compound, symmetry, case, lab value, theory, remark, result
trigonal In3GaSe3S, "P3m1, #156", "(0001) biaxial strain, ε = +1%", -, PBE+D3(BJ), doubtful: the gap is so narrow that the bands may be inverted, harmonic average of the effective mass of holes over crystal directions 0.105 mₑ
tetragonal Y2ScAlO6, "P4/mmm, #123", lattice parameters set to Bi2ScAlO6 values, -, GGA-PBEsol, doubtful, harmonic average of the effective mass of holes over crystal directions 0.710 mₑ
BaHfTi2O7, Imma, -, -, GGA-PBEsol, -, harmonic average of the effective mass of holes over crystal directions 0.670 mₑ
rutile (titanium(IV) oxide), -, -, "TiO2 (anatase, I41/amd): hole mass 0.8 m_e", GFN1-xTB (tight binding), -, harmonic average of the effective mass of holes over crystal directions 0.853 mₑ
tetragonal InGa2N3, "I-4m2, #119", uniaxial strain ε = -2% along [001], -, DFT-LDA, -, harmonic average of the effective mass of holes over crystal directions 0.236 mₑ
Sr2ZrTiO6, P4/mmm, -, -, GGA-PBEsol, doubtful, harmonic average of the effective mass of holes over crystal directions 1.342 mₑ
trigonal Al3AsSb2, "P3m1, #156", -, -, PBE+D3, -, harmonic average of the effective mass of holes over crystal directions 0.186 mₑ
monoclinic SnPbGeSi3N8, "Pm, #6", "(001) biaxial strain, ε = -2%", -, GGA-PBE, doubtful, harmonic average of the effective mass of holes over crystal directions 1.563 mₑ
trigonal ordered Ge0.25Si0.75O2, "P3, #143", uniaxial strain ε = +0.8% along [0001], -, PBE+D3(BJ), -, harmonic average of the effective mass of holes over crystal directions 1.944 mₑ
orthorhombic GaAlPSb, "Pmm2, #25", -, -, GGA-PBEsol, doubtful: the gap is so narrow that the bands may be inverted, harmonic average of the effective mass of holes over crystal directions 0.152 mₑ
ZrMoO5, I4mm, -, -, GGA-PBEsol, doubtful, harmonic average of the effective mass of holes over crystal directions 1.517 mₑ
BaSrZr2O6, P4/mmm, at 6 GPa, -, GGA-PBE, doubtful, harmonic average of the effective mass of holes over crystal directions 1.232 mₑ
SnGe3O8, Immm, +1.6% uniaxial strain along [010], -, GGA-PBEsol, -, harmonic average of the effective mass of holes over crystal directions 1.334 mₑ; strain energy Es 2.611 meV per atom; tension-positive uniaxial stress 5.536 GPa
Mg2Cd2Se3Te, Pmm2, -, -, GLLB-SC, -, harmonic average of the effective mass of holes over crystal directions 0.677 mₑ
KAlSiO4, P31c, -1% biaxial strain in the (0001) plane, -, AM05, -, harmonic average of the effective mass of holes over crystal directions 1.915 mₑ; strain energy Es 1.051 meV per atom; mean biaxial stress (tension positive) -1.203 GPa
tetragonal mercury monobromide, "I4/mmm, #139", uniaxial strain ε = -0.8% along [100], -, r2SCAN+D3(BJ), doubtful, harmonic average of the effective mass of holes over crystal directions 0.716 mₑ
monoclinic InGaAl5As7, "Cm, #8", uniaxial strain ε = -1% along [010], -, GGA-PBE, -, harmonic average of the effective mass of holes over crystal directions 0.185 mₑ; strain energy Es 0.779 meV per atom; tension-positive uniaxial stress -1.006 GPa
trigonal ScInAlN3, "P3m1, #156", -, -, LAK, doubtful, harmonic average of the effective mass of holes over crystal directions 0.726 mₑ
orthorhombic SnHfSi2O8, "Pmmm, #47", -, -, mBJ, -, harmonic average of the effective mass of holes over crystal directions 2.401 mₑ
LiF, Fm-3m, at 10 GPa, -, GLLB-SC, doubtful, harmonic average of the effective mass of holes over crystal directions 2.092 mₑ
tetragonal ordered Cs0.5Rb0.5H, "P4/mmm, #123", -, -, WC, -, harmonic average of the effective mass of holes over crystal directions 0.706 mₑ
aluminium arsenide, -, uniaxial strain ε = -0.75% along [111], -, GGA-PBE, -, harmonic average of the effective mass of holes over crystal directions 0.228 mₑ; strain energy Es 0.523 meV per atom; tension-positive uniaxial stress -0.917 GPa
tetragonal dipotassium tetrabromopalladate, "P4/mmm, #123", -, -, r²SCAN, doubtful, harmonic average of the effective mass of holes over crystal directions 3.568 mₑ
trigonal ordered MoS1.5Se0.5, "P3m1, #156", uniaxial strain ε = -1% along [0001], -, GLLB-SC, -, harmonic average of the effective mass of holes over crystal directions 0.723 mₑ